DFT results

Compound	Symmetry	System	Functional	Computed E$_{gap}$ [eV]
orthorhombic Ca$_{2}$PtO$_{4}$	#65	pressure: 3 GPa	HSE	3.15
C1b MnPtSn	-	-	r2SCAN+SOC	0.00